Simulation summary

We ran HSE06-D3(BJ)//r²SCAN+rVV10 on hexamethyldisilazane adsorbed on amorphous SiO2 with 4.1×10¹⁴ OH/cm² (supercell area of 1.45 nm²) (remark: not checked against measurements; one patch of a glass that a learned potential made; the reference surface relaxed to a lower form; the slab has a lower form) and found that its adsorption energy for molecular (undissociated) adsorption, negative if favourable is -1.26 eV.
When the reaction SiMe2(C2H4CF3)(NMe2) → SiMe2(C2H4CF3)* + NMe2* (SiMe2(C2H4CF3)(NMe2) = (dimethylamino)dimethyl(3,3,3-trifluoropropyl)silane) on bare W(110) (1.13 nm² cell) is calculated with optB88-vdW//r²SCAN+rVV10 (remark: not checked against measurements), the reaction energy with the products still adsorbed and the surface annealed, referenced to the separated reactants is -2.01 eV.
When a C atom (bonded to 2 O and C) of intact adsorbed acetic acid on bare Ir(111) (coverage 0.98 per nm²) is calculated with RPBE ΔSCF on r²SCAN+rVV10 geometries, the Fermi-referenced C 1s XPS binding energy calibrated to a single measured peak is 287.48 eV.
We ran RPBE on r²SCAN geometries on zinc diffusion by exchange with a vacancy in TiAl3 (titanium trialuminide) [I4/mmm, tetragonal] (substitutional on the Al site, paired with V_Al) (remark: not checked against measurements; an upper bound; activation energies built on it missed their lab check) and found that its activation energy for migration within the (001) plane is 0.92 eV, its E_m (3D), upper bound is 1.29 eV and its energy of the highest solute–vacancy exchange transition state above the lowest-energy solute–vacancy pair is 0.89 eV.
We ran HSE06 + one-dimensional multiphonon theory on a Sb_Si center in beta-trisilicon tetranitride [P6_3/m, hexagonal] (total spin moment of 1 μB in the 0 charge state and 0 μB in the -1 charge state, with a metastable structure in the -1 charge state) (remark: one charge is never the lowest (negative U); other routes probably dominate; such values missed their lab check badly, and real capture can be far faster) and found that its hole capture cross-section σ_p at room temperature via direct multiphonon emission, defect charge q = -1 before capture is 2.6e-24 cm², its hole capture cross-section σ_p at 450 K via direct multiphonon emission, defect charge q = -1 before capture is 1.5e-23 cm², its C_p (300 K, direct multiphonon capture, defect charge q = -1 before capture) is 3e-17 cm³/s and its E_a(σ_p) near 300 K, q = -1 before capture is 0.08 eV.
When the reaction N-H* + Hf(NMe2)4 → N-Hf(NMe2)3* + HNMe2 (first ligand exchange) on AlN(10-10) fully covered by NH2 on the top Al sites and H on the top N sites, one per site (surface supercell of 0.93 nm²) is calculated with transition-state theory on HSE06-D3(BJ)//r²SCAN+rVV10 (remark: r2SCAN+rVV10 missed its lab check on barriers; a higher saddle may lie on the way; crowded by its periodic images), the log k (base 10, s⁻¹) referenced to the adsorbed state, T = 100 °C is 4.5, the log k (base 10, s⁻¹) referenced to the adsorbed state, T = 200 °C is 6.2, the log k (base 10, s⁻¹) referenced to the adsorbed state, T = 300 °C is 7.4 and the log k (base 10, s⁻¹) referenced to the adsorbed state, T = 400 °C is 8.2.
When C at the Σ13 (510)[001] symmetric tilt grain boundary in bcc Mo (interstitial, 3.95 solute atoms per nm²) is calculated with PBEsol + Landauer transport (remark: the same calculation in r2SCAN missed its lab check on pure metals' clean boundaries; may not be converged), the Δγ_GB (specific resistance change from the clean GB) is 0.252 fΩ m², the specific resistance is 0.812 fΩ m², the mean reflection coefficient for electrons is 50.8 % and the Landauer conductance per unit area is 0.6258 ×10¹⁵ S/m².
We ran DFT-r2SCAN on GaAs (gallium(III) arsenide) [F-43m, cubic] (pure shear stress on the (110) plane in the [1-10] direction) and found that its strain normal to the shear plane at 1.4% shear strain is 0.0 %, its strain normal to the shear plane at 3.5% shear strain is -0.1 %, its strain normal to the shear plane at 7% shear strain is -0.2 %, its strain normal to the shear plane at 10.5% shear strain is -0.5 %, its strain normal to the shear plane at 14% shear strain is -1.0 % and its strain normal to the shear plane at 17.5% shear strain is -1.5 %.
We ran rev-vdW-DF2 on splitting of chemisorbed SiFI2 into adsorbed SiI2 and a fluorine adatom on Si-terminated MoSi2(112) with the tetragonal structure (remark: not checked against measurements; a pose with a barely broken bond is lower) and found that its Δ_rE for separately adsorbed species is -0.28 eV.
When NbN (niobium mononitride) [Fm-3m, cubic] (pure shear stress on the (001) plane in the [110] direction) is calculated with DFT-r2SCAN (remark: in r2SCAN the structure is unstable, or nearly so, even before it's strained), the true shear stress at a shear strain of 38.5% is 27.4 GPa, the true shear stress at a shear strain of 42% is 29.0 GPa, the true shear stress at a shear strain of 43.7% is 29.3 GPa and the true shear stress at a shear strain of 45.5% is 29.0 GPa.
When an In atom (bonded to 6 O; 3.78 Å from the defect) at an O vacancy holding two H (charge +2; as one H on metal and a hydroxyl; the missing O was bonded to 4 In; nearest metals In at 2.0 Å, In at 2.1 Å, In at 2.7 Å, In at 2.8 Å and In at 3.8 Å) in a-In2O3 is calculated with LAK on r²SCAN geometries (remark: such values missed their lab check, which had only other elements; a learned potential made the glass), the ¹¹⁵In nuclear quadrupole coupling constant (C_Q) is 154 MHz.
We ran DFT-r2SCAN on interstitial O at the Σ3 (112)[1-10] symmetric tilt grain boundary in fluorite CoSi2 (solute coverage 0.96 atoms/nm²) and found that its d_min(O-Si) is 1.76 Å, its Bader charge on the oxygen solute is -1.76 e and its additional expansion perpendicular to the boundary plane vs. the clean boundary is -0.03 Å.
When gaseous Ga(NH2)3 (name: triamidogallium) is calculated with CCSD(T)//ωB97X-D3(BJ) (remark: not checked against measurements; the ion is at best metastable), the electron affinity (adiabatic) is -0.22 eV and the negative-ion vertical detachment energy is 0.64 eV.
We ran DFT-HSE06 on C on O's site next to Ti on Hf's site in HfO2 [Pca21] (in its lowest form at each charge) (remark: its two charges lie on unlike sites or axes; not checked against measurements) and found that its ε(+2/-2) − E_VBM at ΔV/V = -1.5% (hydrostatic) is 3.356 eV, its ε(+2/-2) − E_VBM at ΔV/V = +1.5% (hydrostatic) is 3.310 eV, its CTL (+2/-2) referenced to the valence band edge, -2% in-plane biaxial strain on (001) is 3.338 eV, its CTL (+2/-2) referenced to the valence band edge, +2% in-plane biaxial strain on (001) is 3.303 eV, its Fermi level above E_V at which the stable charge state changes between +2 and -2, at -1% strain under uniaxial stress along [100] is 3.331 eV and its Fermi level above E_V at which the stable charge state changes between +2 and -2, at +1% strain under uniaxial stress along [100] is 3.330 eV.
When one NH3 molecule in a-SiBCN containing 8 at.% H (Si28B24N54C8H10 cell) (static structure, most stable location in one simulation box, center-to-nearest-atom distance in undisturbed glass: 2.45 Å, shortest contact: H···N 1.75 Å) is calculated with r²SCAN+rVV10 (remark: the glass is a bond-switching model; for the intact gas, which may also react with the glass), the 7th highest harmonic vibrational wavenumber of the guest in the rigid glass is 1000 1/cm, the 8th highest harmonic vibrational wavenumber of the guest in the rigid glass is 880 1/cm, the 9th highest harmonic vibrational wavenumber of the guest in the rigid glass is 510 1/cm, the 10th highest harmonic vibrational wavenumber of the guest in the rigid glass is 420 1/cm, the 11th highest harmonic vibrational wavenumber of the guest in the rigid glass is 320 1/cm and the 12th highest harmonic vibrational wavenumber of the guest in the rigid glass is 220 1/cm.
When the perovskite phase of SrTiO3 ((111) film at +3% biaxial strain, space group Cc, pseudocubic axes a ≤ b ≤ c, single domain at 0 K and fixed strain) is calculated with r²SCAN+rVV10 with PBEsol's Born charges and ε∞ (remark: this method missed its lab check; the cell is polar, so this may be a frozen ferroelectric's response; omits the quantum motion that keeps real SrTiO3 non-polar), the large-signal out-of-plane permittivity over ±1 MV/cm is 64.9, the out-of-plane ΔP at 1 MV/cm (stiffer polarity) is 5.47 μC cm⁻² and the out-of-plane W_st at 1 MV/cm (stiffer field polarity) is 2.73 J/cm³.
We ran ωB97X-D3(BJ) on the reactant complex (RC) of MoOCl4(g) + cyclo[OSiH2OSiH2](g) → MoO(OSiH2OSiH2Cl)Cl3(g) (singlet; second reactant: a molecular model of a siloxane ring of two Si; surface modeled: silica) and found that its Mo–Cl separation for the bond that undergoes scission in the reaction is 2.31 Å, its Mayer bond order of the Mo–Cl bond broken in the reaction is 1.03, its Si–O separation for the bond that undergoes scission in the reaction is 1.70 Å, its Mayer bond order of the Si–O bond broken in the reaction is 0.86, its d(Mo–O) for the bond formed by the reaction is 2.28 Å and its bond order (Mayer) of the Mo–O bond formed on going from reactants to products is 0.21.
When an In atom (neighbours O at 2.05, 2.15, 2.21 and 2.50 Å; H at 1.78 Å; nearest metal Zn at 3.31 Å; 1.78 Å from the defect) at an O vacancy holding one H (charge +1; as H on metal; the missing O was bonded to 2 In and 1 Ga; nearest metals In at 2.0 Å, In at 2.4 Å, Ga at 2.4 Å, Ga at 3.2 Å and Zn at 3.5 Å) in amorphous oxide with a metal composition of In:Ga:Zn = 3:1:2 is calculated with HSE06 on r²SCAN geometries (remark: such values missed their lab check, which had only other elements; a learned potential made the glass; the sign means little, as η is near 1), the ¹¹⁵In nuclear quadrupole coupling constant (C_Q) is -258 MHz and the asymmetry η_Q of the quadrupole coupling tensor is 0.89.
When an intermediate of the gas-phase ligand exchange RuCp2 + AlH3 → RuHCp + AlH2Cp (singlet, with both the old and the new bonds) is calculated with ωB97M-V//ωB97X-D3(BJ) (remark: not checked against measurements), the H(298 K) − ΣH(free reactants, 298 K) is -25.5 kJ mol⁻¹.
When an inhibitor layer of p-toluidine (bound by toluidine → C7H8N* + ½ H2) on pristine Ru(0001) (supercell area of 1.57 nm²) is calculated with r²SCAN+rVV10 (remark: this method missed its lab check on layers' densities and losses), the reaction energy per additional molecule on increasing the coverage from 0 to 0.6 nm⁻² is -2.99 eV, the reaction energy per additional molecule on increasing the coverage from 0.6 to 1.3 nm⁻² is -2.85 eV, the reaction energy per additional molecule on increasing the coverage from 1.3 to 1.9 nm⁻² is -2.75 eV and the reaction energy per additional molecule on increasing the coverage from 1.9 to 2.5 nm⁻² is -0.28 eV.
We ran DFT-PBEsol on GaAu2Mg [P6_3/mmc, hexagonal] (remark: not checked against measurements) and found that its ħ²ω_p² (Drude, E ∥ a) is 53.2 eV² and its ħ²ω_p² (Drude, E ∥ c) is 18.1 eV².
When the second transition state in the aqueous cleavage of the Si-O bond of Si(OH)3-OHf(OH)3 (a cluster model of a silicate of Hf) by acid hydrolysis with H3O⁺ (3 further explicit waters, etchant at 1 mol/L, associative path; at this point: H transfer) is calculated with B3LYP-D4/C-PCM, the Si–O distance to the leaving group is 1.727 Å and the absolute value of the imaginary frequency is 580 1/cm.
When gas-phase RhF2(OH) fragmenting into RhF(OH) and atomic fluorine is calculated with r²SCAN-D4//ωB97X-D3(BJ) (remark: not checked against measurements), the BDE at 0 K is 3.53 eV.
We ran r²SCAN+rVV10//rev-vdW-DF2 on the formation of MoO2N* and HBr* from MoO2NBr* and H* on the (001) facet of β-Mo2N terminated by both molybdenum and nitrogen (remark: this method puts whole depositions too far uphill) and found that its Δ_rE for separately adsorbed species is 2.04 eV.